Simulation summary

1. Cd1 Cu2 Ge1 S2 Se2 (Fmm2, orthorhombic), under biaxial strain of -1.2% in the (001) plane: DFT (PBEsol) (remark: without LO-TO splitting) ω_max(Γ) 338 1/cm
2. A15 V3Ge: SCAN+rVV10 density of states within about 0.2 eV of the Fermi energy 1.409 states/eV per atom
3. ordered Hf0.5Ti0.5Si2C3 (Cm, monoclinic): r2SCAN meta-GGA (remark: without LO-TO splitting) ω_max(Γ) 808 1/cm
4. Ge2 La1 Ti1 Zn1 (I-4m2, tetragonal): PET-OMat-S (machine-learned potential) lowest ω_opt(Γ) (< 0 if imaginary) 97.71 1/cm
5. Al1 Ta1 (P4/nmm, tetragonal): DFT (PBEsol) cell volume per atom 17.0 Å³/atom
6. Gd1 Nb1 O4 (P2/c, monoclinic): r2SCAN meta-GGA E_form -3.41 eV/atom
7. BaMg2N2 (P-3m1), at 9 GPa: MS-B86bl cell volume per atom 14.7 Å³/atom
8. O6 Sc2 Sr1 Ti1 (P-3m1, trigonal): r2SCAN meta-GGA (remark: doubtful) directionally averaged hole effective mass (harmonic mean) 1.614 m₀
9. K2 Sn1 Sr1 Te4 (I-42m, tetragonal): HSE12s theoretical E_g 1.79 eV
10. InSnS3 (P-31m): DD-RSH-CAM theoretical direct band gap 2.073 eV
11. La1 P1 Rh1 (I41md, tetragonal), -2.4% axial strain along [110] at fixed cross-section: HSE06 hybrid DFT theoretical E_g 0.00 eV; vs observed: unstrained La1 P1 Rh1 (I41md): band gap 0 eV (a metal, no gap)
12. Al1 Ga1 Se3 Sr1 Te1 (Aem2, orthorhombic), same cell size and shape as SrInAlTeSe3: DFT (PBEsol) (remark: without LO-TO splitting) ω_max(Γ) 370 1/cm